1. Os1 Se6 in C2/m, #12: the learned potential PET-MAD, at its own relaxed structure and not DFT's MLIP-relaxed volume 24.48 Å³ per atom, MLFF-predicted E_form after MLFF relaxation 0.030 eV atom⁻¹, ML-potential decomposition energy (negative if stable, all structures relaxed with the same potential) 153 meV per atom
2. C1 Cu1 Sr1 in P4₂/mmc, #131: the learned potential PET-MAD, at its own relaxed structure and not DFT's MLIP-relaxed volume 18.78 Å³ per atom, MLFF-predicted E_form after MLFF relaxation 0.270 eV atom⁻¹, ML-potential decomposition energy (negative if stable, all structures relaxed with the same potential) 405 meV per atom
3. Ba1 O5 Sb2 Zn1 in P1̄, #2: the learned potential PET-MAD, at its own relaxed structure and not DFT's MLIP-relaxed volume 19.35 Å³ per atom, MLFF-predicted E_form after MLFF relaxation -1.847 eV atom⁻¹, ML-potential decomposition energy (negative if stable, all structures relaxed with the same potential) 59 meV per atom
4. La2 O6 Te1 in P2₁2₁2₁, #19: the learned potential PET-MAD, at its own relaxed structure and not DFT's MLIP-relaxed volume 15.31 Å³ per atom, MLFF-predicted E_form after MLFF relaxation -2.698 eV atom⁻¹, ML-potential decomposition energy (negative if stable, all structures relaxed with the same potential) 28 meV per atom
5. Al1 F1 O2 Sr1 in P1̄, #2: the learned potential PET-MAD, at its own relaxed structure and not DFT's MLIP-relaxed volume 12.88 Å³ per atom, MLFF-predicted E_form after MLFF relaxation -3.499 eV atom⁻¹, ML-potential decomposition energy (negative if stable, all structures relaxed with the same potential) 125 meV per atom
6. PtZrO4 in Cmmm: the learned potential PET-MAD, at its own relaxed structure and not DFT's MLIP-relaxed volume 11.93 Å³ per atom, MLFF-predicted E_form after MLFF relaxation -2.097 eV atom⁻¹, ML-potential decomposition energy (negative if stable, all structures relaxed with the same potential) 84 meV per atom
7. Ca2RuIn in C2/m: the learned potential PET-MAD, at its own relaxed structure and not DFT's MLIP-relaxed volume 27.52 Å³ per atom, MLFF-predicted E_form after MLFF relaxation -0.126 eV atom⁻¹, ML-potential decomposition energy (negative if stable, all structures relaxed with the same potential) 232 meV per atom
8. F1 Ga1 Pt2 Se5 in P1̄, #2: the learned potential PET-MAD, at its own relaxed structure and not DFT's MLIP-relaxed volume 23.71 Å³ per atom, MLFF-predicted E_form after MLFF relaxation -0.780 eV atom⁻¹, ML-potential decomposition energy (negative if stable, all structures relaxed with the same potential) 92 meV per atom
9. LaHfSbO5 in Cmcm: the learned potential PET-MAD, at its own relaxed structure and not DFT's MLIP-relaxed volume 15.47 Å³ per atom, MLFF-predicted E_form after MLFF relaxation -3.005 eV atom⁻¹, ML-potential decomposition energy (negative if stable, all structures relaxed with the same potential) 91 meV per atom
10. Ga2 Mn1 O6 Sr1 in Pnma, #62: the learned potential PET-OMATPES, at its own relaxed structure and not DFT's MLIP-relaxed volume 10.97 Å³ per atom, MLFF-predicted E_form after MLFF relaxation -2.275 eV atom⁻¹, ML-potential decomposition energy (negative if stable, all structures relaxed with the same potential) 65 meV per atom
11. Cu1 F1 in P3₁21, #152: the learned potential PET-MAD, at its own relaxed structure and not DFT's MLIP-relaxed volume 12.48 Å³ per atom, MLFF-predicted E_form after MLFF relaxation -1.130 eV atom⁻¹, ML-potential decomposition energy (negative if stable, all structures relaxed with the same potential) 146 meV per atom
12. Hf2 N6 Sn1 Y2 in C2/m, #12: the learned potential PET-MAD, at its own relaxed structure and not DFT's MLIP-relaxed volume 13.82 Å³ per atom, MLFF-predicted E_form after MLFF relaxation -1.446 eV atom⁻¹, ML-potential decomposition energy (negative if stable, all structures relaxed with the same potential) 79 meV per atom